{"formula": "monolayer PbFI stacked on monolayer GeH", "xc": "r2SCAN+rVV10 with HSE06 band edges", "electron barrier from the lower sheet into the upper [eV]": -1.028}
{"formula": "a-Ba0.7Si0.3O1.3 on GaN", "xc": "dielectric-dependent PBE0", "remark": "a learned potential made the glass", "calculated insulator gap [eV]": 5.481}
{"formula": "Fm-3m TaC(100) on Cmcm TiSi2(010)", "xc": "r2SCAN+rVV10", "work of separation [J/m²]": 2.59, "shortest distance across [Å]": 1.94, "contact potential [eV]": -0.20}
{"formula": "Cd(0001) in contact with rock salt-structured HfC(001)", "xc": "r2SCAN+rVV10", "work of separation [J/m²]": 1.55, "work of adhesion (at most twice the metal's surface energy) [J/m²]": 0.92, "contact angle [degrees]": 0, "spacing [Å]": 2.92}
{"formula": "Cmmm Nb5B6(010) on R-3m La2GeI2(0001)", "xc": "r2SCAN+rVV10", "remark": "this method failed a lab check: work of separation", "work of separation [J/m²]": 0.97}
{"formula": "Ir2Si(100)/SrPd2(100) junction", "xc": "r2SCAN+rVV10", "work of separation [J/m²]": 2.89, "shortest distance across [Å]": 2.47, "contact potential [eV]": 0.85}
{"formula": "Pm-3m ScAl3(110) on Cmcm NaAlF4(010)", "xc": "r2SCAN+rVV10", "remark": "this method failed a lab check: work of separation", "work of separation [J/m²]": 0.41}
{"formula": "MgO(100)/CuCrO2(1-102) junction", "xc": "r2SCAN+rVV10", "work of separation [J/m²]": 1.88, "shortest distance across [Å]": 1.98, "interface dipole [eV]": -1.36}
{"formula": "ZrVSi contact to AlGaN2(000-1)", "xc": "r2SCAN with HSE06 band edges", "remark": "this method failed its lab check", "electron barrier [eV]": 1.66, "hole barrier [eV]": 2.52}
{"formula": "In in place of Si at the interface of TiSi(001) on Si(111)", "case": "1.95×10¹⁴ per cm²", "xc": "DFT-r2SCAN", "remark": "a nearly equal site gives another shift; an idealized interface; this method failed its lab check", "electron barrier [eV]": 0.53, "hole barrier [eV]": 0.24}
{"formula": "Pd7Se2(001)/LiI(100) contact", "xc": "r2SCAN+rVV10 with HSE06 band edges", "remark": "this method failed a lab check: a barrier's change between two metals on one substrate", "electron barrier [eV]": 2.98, "hole barrier [eV]": 1.99}
{"formula": "CaF2(110) on top of Sr3BiN(110)", "xc": "r2SCAN+rVV10 with HSE06 band edges", "valence offset (film less substrate) [eV]": -7.15, "conduction offset (film less substrate) [eV]": 1.62}